## amorphous SiO2 with 1.4 free OH per nm², etch step (*O)3SiF + HF(g) → (*O)2SiF2 + *OH (HF breaking the Si-O back bond, with a neighbouring group of the surface as the proton's relay), at the Si that starts bonded to F at 1.58, O at 1.63, O at 1.63 and O at 1.65 Å, whose 1.63 Å bond breaks, 1.45 nm² cell
RPBE//r²SCAN+rVV10 results
remark: r2SCAN+rVV10 missed its lab check on barriers; one patch of a glass that a learned potential made; one site of one small amorphous model; other bonds change too; the surface is metastable, as it has a lower form
activation barrier (from the adsorbed state): 1.94 eV
transition-state energy (relative to the separated reactants): 1.63 eV
reverse barrier: 2.33 eV

## bare (110) surface of GaAs, etch step *Ga + *AsH2 + HCl(g) → *Ga-Cl + AsH3(g) (HCl turning AsH2 into AsH3; once the site has reacted with 2 HCl), 1.35 nm² surface cell
r²SCAN+rVV10 results
remark: not checked against measurements; a lower path may exist
activation barrier (from the adsorbed state): 0.74 eV
transition-state energy (relative to the separated reactants): 0.21 eV
reverse barrier (from the adsorbed products): 0.41 eV

## otherwise H-passivated Ge(001)-2×1 surface, reaction F* + H* → HF(g) (recombinative desorption) at the two atoms of one dimer (Ge-F and Ge-H), 2.56 nm² surface cell
RPBE//r²SCAN+rVV10 results
remark: r2SCAN+rVV10 missed its lab check on barriers
activation barrier: 1.61 eV
reverse barrier (from the adsorbed products): 0.47 eV

## β-Si3N4(0001) with 6.0 NH2 and 6.0 NH per nm², etch step (*N)2(*NH)SiH + HF(g) + H2O(g) → (*N)2SiHF···*NH2 + H2O(g) (HF adding across the Si-N back bond (to *NH), with H2O as the proton's relay), 1.50 nm² cell
rev-vdW-DF2//r²SCAN+rVV10 results
remark: r2SCAN+rVV10 missed its lab check on barriers
activation barrier (from the adsorbed state): 1.03 eV
overall barrier (largest rise from any state to a later one, desorption included): 1.29 eV

## (0001) surface of α-Al$_2$O$_3$, hydroxylated with 15.3 bridging OH per nm², reaction O-H* + PCl3 → O-PCl2* + HCl (first ligand exchange), 1.37 nm² supercell
rev-vdW-DF2//r²SCAN+rVV10 results
remark: r2SCAN+rVV10 missed its lab check on barriers
activation barrier (from the adsorbed state): 0.56 eV
transition-state energy (relative to the separated reactants): -0.01 eV
reverse barrier (from the adsorbed products): 1.02 eV
overall barrier (largest rise from any state to a later one, desorption included): 0.60 eV

## otherwise hydrogen-terminated Si(001)-2×1 surface, reaction Ge2H5* + H* → GeH2* + GeH4(g) (elimination from an adsorbed fragment; the group's GeH3 leaves with the other site's H, and its Ge atom bonds to that site) at the two atoms of one dimer (Si-Ge2H5 and Si-H), 2.36 nm² supercell
HSE06-D3(BJ)//r²SCAN+rVV10 with a CCSD(T) cluster correction results
remark: not checked against measurements; a higher saddle may lie on the way; the saddle covers only part of the step
activation barrier (largest rise from a minimum to a saddle): 2.85 eV

## otherwise H-covered Si(001)-2×1, reaction Si2H5* + H* → SiH2* + SiH4(g) (elimination from an adsorbed fragment; the group's SiH3 leaves with the other site's H, and its Si atom bonds to that site) at the two atoms of one dimer (Ge-Si2H5 and Ge-H), 2.36 nm² cell
RPBE//r²SCAN+rVV10 results
remark: not checked against measurements; a lower path may exist
activation barrier (largest rise from a minimum to a saddle): 2.22 eV
reverse barrier (largest rise from a minimum to a saddle): 1.13 eV

## clean InN(10-10), reaction AlCl3(g) → AlCl2* + Cl* (dissociative adsorption; AlCl2 goes to the N atom and Cl to the In atom) at two bonded surface atoms (bare In and bare N), 1.61 nm² cell
RPBE//r²SCAN+rVV10 results
remark: r2SCAN+rVV10 missed its lab check on barriers; the saddle may be that of another motion
activation barrier (from the adsorbed state): 0.46 eV
transition-state energy (relative to the separated reactants): -1.93 eV
reverse barrier: 0.78 eV

## amorphous Hf2Si2O5N2, reaction Si-N + HBr → Si-Br + H-N of one molecule with one Si-N bond, at the bond with the lowest transition state found
r²SCAN on r²SCAN+rVV10 geometries results
remark: barely checked against measurements; a learned potential made the glass; probably about 0.2 eV too low, to judge by coupled cluster on molecules; the search is unsure in glasses with a metal; the molecule may have easier ways to react; the attacked bond doesn't fully break; a higher saddle may lie on the way; includes the molecule's move from another atom, where it may react more easily
activation barrier (from the molecule's lowest state beside the bond): 0.41 eV

## (100) LiF, ligand transfer F* + B(NMe2)3 → NMe2* + BF(NMe2)2, which hands NMe2 to a top Li atom (originally bonded to 5 F), 1.18 nm² surface cell
HSE06-D3(BJ)//r²SCAN+rVV10 results
remark: r2SCAN+rVV10 missed its lab check on barriers; a lower path may exist; a surface atom is also pulled from its site; the saddle may be that of another motion
activation barrier (from the adsorbed state): 2.98 eV
transition-state energy (relative to the separated reactants): 2.15 eV
reverse barrier (from the adsorbed products): 0.15 eV

## bare (110) surface of rutile SnO$_2$, etch step *SnF + HF(g) → *SnF-F + H (on 1 O) (HF splitting its H-F bond; once the site has reacted with 1 HF), 1.29 nm² surface cell
rev-vdW-DF2//r²SCAN+rVV10 results
remark: not checked against measurements; a barrierless path may exist; a higher saddle may lie on the way; sensitive to the slab's thickness
activation barrier (from the adsorbed state): 0.77 eV
transition-state energy (relative to the separated reactants): -0.23 eV
reverse barrier: 0.21 eV

## AlN(10-10) with each surface Al terminated by one F and each surface N by one H, etch step *Al + *NH2 + HCl(g) → *Al-Cl + NH3(g) (HCl turning NH2 into NH3; once the site has reacted with 1 HCl), 0.93 nm² surface cell
rev-vdW-DF2//r²SCAN+rVV10 results
remark: not checked against measurements; a higher saddle may lie on the way; includes the relief of any strain from the step before; the saddle covers only a later part of the step
activation barrier (from the adsorbed state): 2.31 eV
transition-state energy (relative to the separated reactants): 1.96 eV

## ZnSnO$_3$ in non-crystalline form, reaction Sn-O + NH3 → Sn-NH2 + H-O of one molecule with one Sn-O bond, at a representative 2.04 Å Sn–O bond, with the attacked Sn coordinated by 6 O, and the leaving O by 2 Sn and 1 Zn at 127° and 128° to that bond
rev-vdW-DF2 on r²SCAN+rVV10 geometries results
remark: barely checked against measurements; a learned potential made the glass; other bonds change too; probably about 0.2 eV too low, to judge by coupled cluster on molecules; the search is unsure in glasses with a metal; includes the molecule's move from another atom, where it may react more easily; a higher saddle may lie on the way
activation barrier (from the molecule's lowest state beside the bond): 1.19 eV

## Si$_{30}$C$_{10}$O$_{55}$H$_{30}$ model of organosilicate glass (SiCOH) with a methyl-to-silicon ratio of 1:3, reaction Si-O + H2S → Si-SH + H-O of one molecule with one Si-O bond, for the bond that gave the lowest TS in the search
rev-vdW-DF2 on r²SCAN+rVV10 geometries results
remark: barely checked against measurements; the glass is a bond-switching model; probably about 0.2 eV too low, to judge by coupled cluster on molecules
activation barrier (from the molecule's lowest state beside the bond): 1.58 eV

## hydroxylated monoclinic HfO$_2$(-111) with 2.3 terminal OH, 2.3 bridging OH and 2.3 H$_2$O per nm², reaction O-H* + InMe3 → O-InMe2* + CH4 (first ligand exchange), 1.31 nm² surface cell
rev-vdW-DF2//r²SCAN+rVV10 results
remark: r2SCAN+rVV10 missed its lab check on barriers; other bonds change too
activation barrier (from the adsorbed state): 0.55 eV
overall barrier (largest rise from any state to a later one, desorption included): 0.55 eV

## bare In0.5Ga0.5As(110), etch step HF(g) → F (on 1 Ga) + H (on 1 As) (HF splitting its H-F bond, starting over Ga and As), 1.46 nm² cell
r²SCAN+rVV10 results
remark: not checked against measurements; the alloy is an ordered stand-in
activation barrier (from the adsorbed state): 0.29 eV
transition-state energy (relative to the separated reactants): -0.30 eV
reverse barrier: 0.41 eV

## fluorinated monoclinic ZrO2(-111), with 18.0 F per nm², ligand transfer F* + SiHCl(CH3)2 → H* + SiFCl(CH3)2, which hands H to a top Zr atom (originally bonded to 5 F and 3 O), 1.33 nm² cell
ωB97M-V//r²SCAN+rVV10 results
remark: r2SCAN+rVV10 missed its lab check on barriers; the starting site has a lower form; the surface is metastable, as it has a lower form
activation barrier (from the adsorbed state): 1.14 eV
transition-state energy (relative to the separated reactants): 0.48 eV
reverse barrier (from the adsorbed products): 0.39 eV

## amorphous HfF$_4$ (a-HfF$_4$), ligand transfer F* + SOCl2 → Cl* + SOFCl, which hands Cl to a top Hf atom (originally bonded to 6 F), 1.39 nm² surface cell
rev-vdW-DF2//r²SCAN+rVV10 results
remark: r2SCAN+rVV10 missed its lab check on barriers; a lower path may exist; one site of one small amorphous model; the barrier may be largely the molecule's release from another site
activation barrier (from the adsorbed state): 0.77 eV
transition-state energy (relative to the separated reactants): 0.00 eV
reverse barrier (from the adsorbed products): 0.11 eV
overall barrier (largest rise from any state to a later one, desorption included): 1.01 eV